Computed values

Nb3Mo9Al4 (P-4m2) by HSE06 hybrid DFT => electronic DOS in a window of about ±0.4 eV centered on the Fermi energy 0.309 states/eV per atom
Sr3Pd4Sb4 (Pmmm), neutral Pd-on-Sb antisite (10-fold site), 33-atom cell by HISS => electronic DOS in a window of about ±0.4 eV centered on the Fermi energy 0.246 states/eV per atom
MoCuAl4 (P4/mmm), Cr substituting for Mo, 1 in 4 by r2SCAN meta-GGA => electronic DOS in a window of about ±0.4 eV centered on the Fermi energy 0.471 states/eV per atom, spin polarization near E_F 4.47 %, highest spin moment of any atom 3.341 μB
Ti3Fe (Cmcm), neutral vacant titanium site (14-fold site), 24 atoms per supercell by SG4 => electronic DOS in a window of about ±0.4 eV centered on the Fermi energy 1.314 states/eV per atom
Mg3Pd3Ga2 (Cmcm) by r2SCAN meta-GGA => electronic DOS in a window of about ±0.4 eV centered on the Fermi energy 0.331 states/eV per atom
V5MoFe2 (I4/mmm), Co substituting for Fe, 12.5% Co by r2SCAN meta-GGA (remark: doubtful) => electronic DOS in a window of about ±0.4 eV centered on the Fermi energy 0.743 states/eV per atom, spin polarization near E_F 12.09 %, net magnetic moment of the simulation cell (spin only) 4.4 μB, highest spin moment of any atom 2.167 μB
WMo3Cu2Al10 (Cmmm), neutral Cu vacancy, 32-atom cell by r2SCAN meta-GGA => electronic DOS in a window of about ±0.4 eV centered on the Fermi energy 0.151 states/eV per atom
ZrPd9Au2 (P4/mmm) by r²SCAN+SOC => electronic DOS in a window of about ±0.4 eV centered on the Fermi energy 0.821 states/eV per atom
Ca2Pt3InAl4 (P-4m2), neutral vacant platinum site (5-fold site), 30 atoms per supercell by r²SCAN+SOC => electronic DOS in a window of about ±0.4 eV centered on the Fermi energy 0.452 states/eV per atom
W2Ir9Pt (P4/mmm), neutral vacant iridium site (site 4 of 4), 48 atoms per supercell by HSE06 hybrid DFT => electronic DOS in a window of about ±0.4 eV centered on the Fermi energy 0.464 states/eV per atom
NpP (neptunium monophosphide) (Pm-3m) by AM05 => electronic DOS in a window of about ±0.4 eV centered on the Fermi energy 2.355 states/eV per atom, spin polarization near E_F 84.18 %, highest spin moment of any atom 3.614 μB; vs experimental value: NpP (NaCl type, Fm-3m): ordered moment 1.8 μB (for Np, smaller of two moments in 3+3- structure)
Mg4RhAu2Ag (R-3m), Cd substituting for Mg (next to 3 Ag, 4 Au, 6 Mg and 1 Rh), 1 in 16 by r2SCAN meta-GGA => electronic DOS in a window of about ±0.4 eV centered on the Fermi energy 0.310 states/eV per atom
RuAl6 (Cmcm) by HSE03+SOC => electronic DOS in a window of about ±0.4 eV centered on the Fermi energy 0.237 states/eV per atom
Pd4Si (Fdd2), gallium at the silicon position, substituted fraction x = 1/6 by TM => electronic DOS in a window of about ±0.4 eV centered on the Fermi energy 0.523 states/eV per atom
Sc3Fe8Ga (R3m), platinum at the iron position (site 2 of 4), 4.17% Pt doping by HSE12 => electronic DOS in a window of about ±0.4 eV centered on the Fermi energy 0.323 states/eV per atom, spin polarization near E_F -23.32 %, net magnetic moment of the simulation cell (spin only) 56.07 μB, highest spin moment of any atom 3.212 μB
Ti6N (P-31m), O substituting for N, 1 in 4 by N12 => electronic DOS in a window of about ±0.4 eV centered on the Fermi energy 1.058 states/eV per atom
Sc6Rh5Ge (Immm) by HSE03 => electronic DOS in a window of about ±0.4 eV centered on the Fermi energy 0.373 states/eV per atom
Au3Al2 (R-3m), neutral gold interstitial, 35 atoms per supercell by r2SCAN meta-GGA => electronic DOS in a window of about ±0.4 eV centered on the Fermi energy 0.297 states/eV per atom
ScPtAu (I4mm), neutral vacant gold site, 27 atoms per supercell by LAK => electronic DOS in a window of about ±0.4 eV centered on the Fermi energy 0.440 states/eV per atom
Hf3GaC2 (P63/mmc) by r2SCAN meta-GGA => electronic DOS in a window of about ±0.4 eV centered on the Fermi energy 0.217 states/eV per atom
Pd3AgCuAu3In4 (P3m1) by DFT (PBEsol) => electronic DOS in a window of about ±0.4 eV centered on the Fermi energy 0.322 states/eV per atom
NiB (nickel monoboride) (Cmcm) by DFT-LDA => electronic DOS in a window of about ±0.4 eV centered on the Fermi energy 0.319 states/eV per atom
BaSr2Y3Ag3In3 (Imm2) by HSE12 => electronic DOS in a window of about ±0.4 eV centered on the Fermi energy 0.495 states/eV per atom
Sc5Sn3 (P63/mcm), neutral Sc vacancy (15-fold site), 32-atom cell by OFR2 => electronic DOS in a window of about ±0.4 eV centered on the Fermi energy 0.790 states/eV per atom